Calculated properties

We ran DFT-HSE06 on a (100)-oriented surface of Mo₄Cr₃ (space group I4/mmm, tetragonal) (6.0 Å thin film) and found that its theoretical band gap is 0.00 eV.